* Ag6InGa in P4/mmm: r2SCAN N(EF) 0.28 per eV per atom
* cubic TaRuRhAl in #216: r2SCAN N(EF) 0.60 per eV per atom
* monoclinic PtAg2Ga8 in #12: r2SCAN N(EF) 0.28 per eV per atom
* tetragonal VCo2Al3 in #123: r2SCAN N(EF) 0.32 per eV per atom
* ScTaCo4 in F-43m: r2SCAN N(EF) 0.60 per eV per atom
* Li4Eu3Bi4 in Immm: r2SCAN+rVV10 N(EF) 0.34 per eV per atom
* Pt12Ga3Sb in P4/mmm: r2SCAN N(EF) 0.44 per eV per atom
* tetragonal Zr4NiAu in #124: r2SCAN N(EF) 0.89 per eV per atom